With r²SCAN, we obtain for rhombohedral Sc2HfTaOs4 (R-3m, #166) an average volume per atom of 16.4 A^3/atom.